Computed values

orthorhombic Li$_2$MgFeO$_4$ (Pmn2$_1$) was studied in r2SCAN+U, where its largest atomic moment equals 3.17 μB, its magnetisation equals 0.54 T and its lead of parallel spins over the best other order equals 4 meV per magnetic atom.
Within r2SCAN+rVV10, tetragonal La$_2$Th$_2$Pu (I4/mmm) is found to have a largest atomic moment of 5.21 μB, a magnetisation of 0.00 T, a size of the spin polarisation at Fermi level of 0.00 % and a lead of parallel spins over the best other order of -106.9 meV per magnetic atom.
Within DFT-r2SCAN, HfVCrC (P4/nmm) is found to have a largest atomic moment of 1.92 μB, a magnetisation of 0.00 T and a size of the spin polarisation at Fermi level of 0.00 %.
triclinic Y$_2$TiN$_2$ (P1) was studied in DFT-r2SCAN, where its largest atomic moment equals 1.00 μB, its magnetisation equals 0.00 T and its size of the spin polarisation at Fermi level equals 0.00 %.
AuCrSnTe5 (Cmmm) was studied in r2SCAN+rVV10, where its largest atomic moment equals 3.71 μB, its magnetisation equals 0.00 T, its size of the spin polarisation at Fermi level equals 0.00 % and its lead of parallel spins over the best other order equals -12 meV per magnetic atom.
trigonal Nb$_4$V$_3$Mn$_{11}$ (P$\bar{3}$m1) was studied in DFT-r2SCAN, where its largest atomic moment equals 3.57 μB, its magnetisation equals 0.85 T and its size of the spin polarisation at Fermi level equals 13 %.
Within DFT-r2SCAN, NiBe2 (I4/mmm) is found to have a largest atomic moment of 0.36 μB, a magnetisation of 0.16 T, a size of the spin polarisation at Fermi level of 14 % and a lead of parallel spins over the best other order of 5 meV per magnetic atom.
orthorhombic La$_2$TbTiO$_6$ (Pmn2$_1$) was studied in r2SCAN+U (remark: 4f moments left out), where its largest atomic moment equals 0.66 μB, its magnetisation equals 0.00 T and its lead of parallel spins over the best other order equals -20 meV per magnetic atom.
orthorhombic TiGeMoO$_6$ (Pmn2$_1$) was studied in r2SCAN+U, where its largest atomic moment equals 1.04 μB, its magnetisation equals 0.00 T and its lead of parallel spins over the best other order equals -59 meV per magnetic atom.
Within DFT-r2SCAN, monoclinic Y$_2$Ti$_3$B$_2$ (P2/c) is found to have a largest atomic moment of 0.99 μB, a magnetisation of 0.01 T and a size of the spin polarisation at Fermi level of 7 %.
Within DFT-r2SCAN, Cu6WO6F6 (R-3) is found to have a largest atomic moment of 0.70 μB, a magnetisation of 0.00 T and a lead of parallel spins over the best other order of -3 meV per magnetic atom.
Within DFT-r2SCAN, AgRuTaO5 (P21/c) is found to have a largest atomic moment of 1.16 μB.
Within DFT-r2SCAN, Ta2ON2 (R-3m) (remark: the magnetic order is undecided) is found to have a largest atomic moment of 0.08 μB, a magnetisation of 0.03 T, a size of the spin polarisation at Fermi level of 15 % and a lead of parallel spins over the best other order of 1 meV per magnetic atom.
MgMoCo (Pm) was studied in DFT-r2SCAN (remark: the magnetic order is undecided), where its largest atomic moment equals 1.98 μB, its magnetisation equals 0.43 T, its size of the spin polarisation at Fermi level equals 30 % and its lead of parallel spins over the best other order equals 3 meV per magnetic atom.
trigonal Co$_3$NiSb$_4$ (P$\bar{3}$m1) was studied in DFT-r2SCAN, where its largest atomic moment equals 0.67 μB, its magnetisation equals 0.00 T, its size of the spin polarisation at Fermi level equals 0.00 % and its lead of parallel spins over the best other order equals -8 meV per magnetic atom.
cubic KSr$_3$AlTiRu$_2$O$_{12}$ (Fd$\bar{3}$m) was studied in DFT-r2SCAN, where its largest atomic moment equals 1.44 μB, its magnetisation equals 0.00 T and its lead of parallel spins over the best other order equals -102 meV per magnetic atom.
tetragonal SrCoN (P4$_2$/mmc) was studied in DFT-r2SCAN, where its largest atomic moment equals 1.44 μB, its magnetisation equals 0.00 T, its size of the spin polarisation at Fermi level equals 0.00 % and its lead of parallel spins over the best other order equals -303 meV per magnetic atom.
Within r2SCAN+rVV10, trigonal TiCoNi$_2$Sb$_4$ (P3m1) is found to have a largest atomic moment of 0.49 μB, a magnetisation of 0.00 T, a size of the spin polarisation at Fermi level of 2 % and a lead of parallel spins over the best other order of 6 meV per magnetic atom.
Within DFT-r2SCAN, triclinic K$_{36}$CrAg$_{17}$Sb$_{18}$ (P$\bar{1}$) (remark: the magnetic order is undecided) is found to have a largest atomic moment of 4.05 μB, a magnetisation of 0.02 T and a lead of parallel spins over the best other order of 0.0 meV per magnetic atom.
Within DFT-r2SCAN, tetragonal MnCoAs (P4/nmm) is found to have a largest atomic moment of 3.75 μB, a magnetisation of 0.00 T, a size of the spin polarisation at Fermi level of 0.00 % and a lead of parallel spins over the best other order of -76 meV per magnetic atom.
Within r2SCAN+U, monoclinic YMnO$_2$(BO$_3$) (C2/m) is found to have a largest atomic moment of 2.58 μB, a magnetisation of 0.00 T and a lead of parallel spins over the best other order of -16 meV per magnetic atom.
Within DFT-r2SCAN, cubic PaPt$_3$ (Pm$\bar{3}$m) is found to have a largest atomic moment of 0.73 μB, a magnetisation of 0.16 T, a size of the spin polarisation at Fermi level of 85 % and a lead of parallel spins over the best other order of 11 meV per magnetic atom.
tetragonal Mn$_2$Ge (P4/nmm) was studied in DFT-r2SCAN, where its largest atomic moment equals 3.78 μB, its magnetisation equals 0.00 T, its size of the spin polarisation at Fermi level equals 0.00 % and its lead of parallel spins over the best other order equals -29.2 meV per magnetic atom.
monoclinic YZn$_2$MoO$_6$ (Pc) was studied in DFT-r2SCAN, where its largest atomic moment equals 0.80 μB, its size of the spin polarisation at Fermi level equals 68 % and its lead of parallel spins over the best other order equals -42 meV per magnetic atom.